Na4LiF5 in Immm / DD-r²SCANH / DD-r2SCANH minimum direct gap minus fundamental gap 0.00 eV
strontium gallium tantalate in C2/m / DD-r²SCANH with spin-orbit coupling / DD-r2SCANH minimum direct gap minus fundamental gap 0.00 eV
BaMg(BF4)F3 in R-3 / DD-r²SCANH with spin-orbit coupling / DD-r2SCANH minimum direct gap minus fundamental gap 0.00 eV
Al3B2P3O12(PO4)2 in I-4 / DD-r²SCANH / DD-r2SCANH minimum direct gap minus fundamental gap 0.00 eV
CuAu3S2 in C2/c / DD-r²SCANH with spin-orbit coupling / DD-r2SCANH minimum direct gap minus fundamental gap 0.00 eV
Na3Au2O4F in C2/m / DD-r²SCANH with spin-orbit coupling / DD-r2SCANH minimum direct gap minus fundamental gap 0.38 eV
potassium metaphosphate in P2_12_12_1 / DD-r²SCANH / DD-r2SCANH minimum direct gap minus fundamental gap 0.03 eV
CsLuMo2O8 in P-3m1 / DD-r²SCANH with spin-orbit coupling / DD-r2SCANH minimum direct gap minus fundamental gap 0.00 eV
LiBiP2O7 in P1 / DD-r²SCANH with spin-orbit coupling / DD-r2SCANH minimum direct gap minus fundamental gap 0.13 eV
Sr2Sb2O2S3 in P2/c / DD-r²SCANH with spin-orbit coupling / DD-r2SCANH minimum direct gap minus fundamental gap 0.01 eV
Ba2LaPaO6 in Fm-3m / DD-r²SCANH with spin-orbit coupling / DD-r2SCANH minimum direct gap minus fundamental gap 0.00 eV
La3As2O7Br in P4_2/mnm / DD-r²SCANH with spin-orbit coupling / DD-r2SCANH minimum direct gap minus fundamental gap 0.00 eV
Mg3Sc2Si3O12 in Ia-3d / DD-r²SCANH / DD-r2SCANH minimum direct gap minus fundamental gap 0.00 eV
SrCeN2 in I4_1/amd / DD-r²SCANH with spin-orbit coupling / DD-r2SCANH minimum direct gap minus fundamental gap 0.00 eV
CuBS2 in C222 / DD-r²SCANH with spin-orbit coupling / DD-r2SCANH minimum direct gap minus fundamental gap 0.17 eV
ScSeBr in Pmmn / DD-r²SCANH with spin-orbit coupling / DD-r2SCANH minimum direct gap minus fundamental gap 0.05 eV